Computed values

## wurtzite-structure Zn0.67Mg0.33O with 8.33% cation-site occupancy by gallium and 4.17% charge-compensating metal-site vacancies, no applied stress, one quasirandom Zn26Mg16Ga4O48 supercell, single-domain homogeneous reversal by way of the h-BN-type structure
r²SCAN results
Psp (half the switching charge along c): 74.8 μC/cm²

## O-doped wurtzite Al0.75Sc0.25N with O on 6.25% of anion sites and charge-compensating vacancies on 2.08% of cation sites, (0001)-oriented film at +2% epitaxial strain, biaxial, one Al35Sc12N45O3 special quasirandom structure, uniform switching through the hexagonal layered (h-BN-type) phase
r²SCAN results
Psp (half the switching charge along c): 101.6 μC/cm²